Computed values

r2SCAN run on tetragonal NbVRh2 in P4/mmm finished: DOS at EF = 0.56 per eV per atom